Compound & Symmetry & Functional & Remark & Mixing enthalpy with respect to P4/mmm SrCu3O4 and P4/mmm SrCo3O4 [meV atom⁻¹] \\
\hline
tetragonal SrCoCu2O4 & P4/mmm, tetragonal & SevenNet-l3i5 (machine-learned potential) & doubtful: the cell and its end members may not have kept one structure & -43.14 \\